Calculated properties

When Mo substituting for W at the (114)[1-10] symmetric tilt grain boundary in C11b WSi2 (one solute atom per 0.82 nm²) is calculated with DFT (PBEsol) (remark: not checked against measurements), the segregation energy from a substitutional site in bulk WSi2 (negative if bound) (most stable site) is -0.04 eV.